DFT results

Crystal  Symmetry  Method  Result
KC₄O₂F₂  No. 13  r2SCAN shifted to the HSE06 gap  threshold energy for direct absorption of 1 per micrometer 5.38 eV; calculated E_onset − Eg 0.10 eV; threshold energy for direct absorption of 10 per micrometer 5.43 eV; linear absorption coefficient (direct transitions, 589 nm) 0.00 per μm; η_max of an ideal 0.5 μm thick solar cell (direct transitions only) 0.0 %
Nb₆P₂N  No. 12  r²SCAN  intraband plasma frequency 4.06 eV; root-mean-square Fermi velocity 4.55 ×10⁵ m/s; ρ0λ product 14.4 ×10⁻¹⁶ Ω m²; minimum unscreened plasma frequency 3.81 eV; ħω_p (max) 4.34 eV; ρλ product along the best axis 12.7 ×10⁻¹⁶ Ω m²
Rh-Zn compound RhZn₇  No. 225  r²SCAN  interband ε2 at 0.5 eV 63; interband ε2 at 0.75 eV 37; interband ε2 at 1 eV 19; interband ε2 at 1.25 eV 18; interband ε2 at 1.5 eV 22; interband ε2 at 2 eV 23
potassium strontium iridium oxide (KSr₃IrO₆)  No. 167  r²SCAN  maximum local spin magnetic moment μ_spin within a sphere 0.84 μB; average spin splitting in the highest 1 eV of occupied states 0.003 eV; mean spin splitting ⟨ΔEs⟩ of the empty bands (lowest 1 eV) 0.004 eV; energy change from the most favourable altermagnetic order to the most favourable competing order 4.5 meV per magnetic atom
Ca2Sn2As3  C2/m  r2SCAN+rVV10  volume-normalized absorption cross section of a small nanosphere in water (400–700 nm) 8.5 μm²/μm³; volume-normalized absorption cross section of a small nanosphere in water (700–1350 nm) 3.0 μm²/μm³
Ni-Ru-Rh compound Ni₅RuRh₆  No. 65  r²SCAN  ρλ along the worst axis 8.22 ×10⁻¹⁶ Ω m²; transport spin polarization Pt -14 %
La₂SiP₄  No. 11  r²SCAN  intraband plasma frequency 3.43 eV; root-mean-square Fermi velocity 8.28 ×10⁵ m/s; ρ0λ product 37.6 ×10⁻¹⁶ Ω m²; minimum unscreened plasma frequency 0.25 eV; ħω_p (max) 5.92 eV; ρλ product along the best axis 12.7 ×10⁻¹⁶ Ω m²
mercury titanium chloride (HgTiCl₃)  No. 2  r2SCAN+U+rVV10  E_hull 85 meV per atom; ρ 4.09 g/cm^3; SOC-corrected formation energy -1.416 eV/atom